{"compound": "grain boundary diffusion of Cu along the Σ5 (310)[001] symmetric tilt grain boundary in fcc Au", "method": "RPBE", "remark": "the same calculation in r2SCAN missed its lab check; may depend on the cell's width", "migration barrier of the pair of substitutional Cu and a vacancy on Au sites (along [1-30]) [eV]": 0.44}